Simulation summary

RuW₆Ta in P4/mmm, tetragonal was studied in vdW-DF3-opt1, where its average DOS within approximately ±0.2 eV of the Fermi level equals 0.723 states/eV per atom.
orthorhombic copper germanium selenide (uniaxial ε_[010] = +2.25%, ε_⊥ = 0) was studied in r²SCAN, where its average DOS within approximately ±0.2 eV of the Fermi level equals 0.127 states/eV per atom, its ΔE vs. the undeformed cell equals 3.621 meV atom⁻¹ and its axial stress under uniaxial loading (tensile positive) equals 2.523 GPa.